First-principles data

amorphous InGaZnO4, O atom (bonded to 2 In and 2 Ga; 3.43 Å from the defect) at interstitial H (charge -1; as a hydroxyl; nearest metals Ga at 2.2 Å, Zn at 2.3 Å, Ga at 2.7 Å, Ga at 2.7 Å and In at 3.0 Å) | HSE06 on r2SCAN geometries (remark: such values missed their lab check; a learned potential made the glass; metals trap two of the electrons, and in HSE06 such forms are almost never as stable as charge +1; the sign means little, as η is near 1) | oxygen-17 quadrupolar coupling C_Q: -2.87 MHz